gaseous VCl⁺, quartet, cation of: vanadium monochloride by ωB97X-D3(BJ) => q_Hirshfeld(V) 1.06 e, q_Hirshfeld(Cl) -0.06 e, Hirshfeld spin on V 2.96, Hirshfeld spin on Cl 0.04
gaseous VH2, name: vanadium dihydride by ωB97X-D3(BJ) => q_Hirshfeld(V) 0.41 e, net charge on each H atom from Hirshfeld population analysis -0.20 e, Hirshfeld spin on V 3.00, Hirshfeld spin population ρ_spin of each H 0.00